Computed values

formula; case; theory; remark; result
O_i in a stack of amorphous SiO2 between Mo(110) electrodes at 1.8 excess O per square nanometre; separation of 1.2 Å from the electrode's top atomic plane facing interface 1, areal concentration 8.9×10¹³ cm⁻²; DFT (PBEsol); one site in one model; "Bader electron transfer from the defect to the electrode -0.99; Q_Bader(O) -1.04 e"
amorphous Ga2O3; "Ga atom (with a share of the trapped electrons; neighbours O at 1.88, 1.90 and 1.91 Å; nearest metal Ga at 2.49 Å; 3.48 Å from the defect) at interstitial H (charge -1; as a hydroxyl; nearest metals Ga at 2.6 Å, Ga at 2.6 Å, Ga at 2.8 Å, Ga at 2.8 Å and Ga at 2.9 Å)"; r2SCAN meta-GGA; "not checked against measurements; a learned potential made the glass; metals trap two of the electrons, and in HSE06 such forms are almost never as stable as charge +1; without the cell's charged background, about 0.2 eV higher per unit of positive charge; with the core hole its sign may differ"; "initial-state Ga 1s core-level shift (CLS) from the mean Ga binding energy in the defect-free film -0.45 eV; defect-induced initial-state shift in the Ga 1s binding energy of the same atom -0.49 eV"
gaseous Nb(OEt)3; name: triethoxoniobium; ωB97M-V without VV10//ωB97X-D3(BJ); not checked against measurements; isotropic static electronic polarizability 22.4 Å3
amorphous HfO2 film surface with an areal OH density of 6.7/nm²; reaction O-H* + Ru(tmm)(CO)3 → O-Ru(CO)3(tmm·H)* (Ru(tmm)(CO)3 = tricarbonyl(trimethylenemethane)ruthenium), 10 Pa gas pressure, 1.19 nm² cell; transition-state theory on HSE06-D3(BJ)//r²SCAN+rVV10; "r2SCAN+rVV10 missed its lab check on sticking probabilities; one patch of a glass that a learned potential made; the product can fall back, so it assumes a further step that takes 1 s"; "log10 of the net rate per site in s⁻¹ at 150 °C, ignoring competing reactions -8.7; log10 of the net rate per site in s⁻¹ at 250 °C, ignoring competing reactions -9.8; log10 of the net rate per site in s⁻¹ at 350 °C, ignoring competing reactions -10.5; log10 of the net rate per site in s⁻¹ at 450 °C, ignoring competing reactions -11.1"
the aqueous equilibrium [SiF2(OH)2] + H2O ⇌ [SiF2(OH)3]⁻ + H⁺; -; PBE0-D3(BJ)/SMD//B3LYP-D4 with no outer waters and a literature proton hydration energy; "the same calculation in ωB97M-V/SMD missed its lab check; the method's mean absolute error on like measurements is 4.1 log units"; acid dissociation exponent at 25 °C 5.6
wz-GaN:Ca,Si with 12.5% Ca and 12.5% Si as percentages of all cation sites; fully relaxed, single Ga36Ca6Si6N48 SQS; r²SCAN+rVV10; -; "volumetric mass density 5.318 g cm⁻³; effective polar phonon frequency perpendicular to the c axis 520 1/cm; effective polar phonon frequency (∥ c) 509 1/cm"
Ti(NH)Cl3(ads) → TiCl3(ads) + NH(ads) on mixed-terminated (N/Ti) TiN(100); -; RPBE//rev-vdW-DF2; this method puts whole depositions too far uphill; ΔrE for separately adsorbed species 1.68 eV
Al(N(CH3)2)Cl2* → Al(N(CH3)2)Cl* + Cl* on the Al/Co-terminated CoAl(110) surface; -; r²SCAN+rVV10//rev-vdW-DF2; "the same calculation in rev-vdW-DF2 missed its lab check; the slab's lower magnetic state isn't used"; "forward barrier Ea,fwd, referenced to the adsorbed reactant 0.05 eV; transition-state energy relative to the gas-phase reactant -2.48 eV"
gaseous W(CH3)6; -; PBE0-D3(BJ); -; "shortest center-to-ligand W-C bond length 2.118 Å; length of the longest bond between the W center and a ligand C atom 2.168 Å; net atomic charge of the central W (IAO analysis) 1.52 e; Bader charge on the central W 2.17 e"
am-SiO2 with a surface OH concentration of 4.1 per nm²; "C atom (in CF2; bonded to 2 F, and to O and Si of the surface) of reacted CF2 (inserted into a surface Si-O bond), coverage 0.69 × 10¹⁴ cm⁻²"; HSE06 ΔSCF on r²SCAN+rVV10 geometries; "not checked against measurements; one small patch, and a learned potential made the glass; the surface is metastable, as it has a lower form; other products may be lower"; XPS chemical shift of C 1s vs. C bonded to 2 F in CF2(g) -2.22 eV
diffusion of the pair of substitutional S and a vacancy on Si sites in bulk C11b WSi2; -; RPBE; not checked against measurements; activation energy for migration 1.17 eV
Ge(100)-p(2×2) (clean, buckled dimers); "C atom (in C9H24HfN3; bonded to 3 H and C; C-C 1.52 Å) of the adsorbed product of the step Hf(NEtMe)4 → Hf(NEtMe)3* + NEtMe*, coverage 0.78 × 10¹⁴ cm⁻²"; PBEsol ΔSCF on r²SCAN+rVV10 geometries; "not checked against measurements; the product may have lower forms"; C 1s core-level shift (CLS) relative to the C atom with 3 H and one C as nearest neighbors in the free Hf(NEtMe)4 molecule 0.26 eV
gas-phase reaction Mg(SiH3)Cl → MgCl + SiH3; -; a collision-limit estimate on ωB97M-V//PBE0-D3(BJ); not checked against measurements; "log10 of the upper-bound first-order rate constant (s⁻¹) in the high-pressure limit at 200 °C -10.8; log10 of the upper-bound first-order rate constant (s⁻¹) in the high-pressure limit at 300 °C -5.9; log10 of the upper-bound first-order rate constant (s⁻¹) in the high-pressure limit at 400 °C -2.5"
unmodified ruthenium (0001); ordered monolayer of the alkyne C8H6 (R-C≡CH → RCC* + ½ H2, R = phenyl), packing density 4.54 molecules/nm², 2 per supercell; optB88-vdW on rev-vdW-DF2 geometries; "this kind of calculation missed its lab check; such changes were mostly too negative; noisy by about 0.05 eV"; work function change upon coating -1.24 eV
GaN (hexagonal, P63mc) with 6.25% Ge occupancy on the N site (2.7×10²¹ cm⁻³); neutral dopants arranged periodically, fixed undoped r2SCAN cell, without spin-orbit interaction; TASK on r²SCAN geometries; "not checked against measurements; the valence band edge is ill-defined"; "computed mean energy of the third-lowest minority-spin impurity band in the gap (above the valence band edge) 1.77 eV; computed bottom of the third-lowest minority-spin impurity band in the gap (above the valence band edge) 0.97 eV; computed top of the third-lowest minority-spin impurity band in the gap (above the valence band edge) 2.39 eV; filling of the third-lowest minority-spin impurity band in the gap 39 %; share on Ge of the third-lowest minority-spin impurity band in the gap 34 %; share on Ge's neighbors of the third-lowest minority-spin impurity band in the gap 29 %"
bare Cu(111) slab; "reaction HfCp(NMe2)3 → C11H22HfN3* + H* (by C-H scission; HfCp(NMe2)3 = (cyclopentadienyl)tris(dimethylamido)hafnium), simulation cell cross-section 0.88 nm²"; r²SCAN+rVV10; not checked against measurements; ΔEr for forming the adsorbed products from the non-interacting reactants -0.87 eV